Simulation summary

Calculations on Ti4ZnSiC2 (P-6m2) with r2SCAN+SOC yield a formation energy of -0.78 eV/atom. Calculations on rhombohedral TaV₂MoO₆ (R3) with MS2 (remark: doubtful: it includes the strain energy of another functional's geometry) yield a formation energy of -2.32 eV/atom. With rev-vdW-DF2, we obtain for Bi4S3 (R-3m) a formation energy of -0.32 eV/atom. With r2SCAN meta-GGA, we obtain for trigonal Pd₂Cu₇Sn₃ (P3m1) (remark: doubtful: it includes the strain energy of another functional's geometry) a formation energy of -0.08 eV/atom.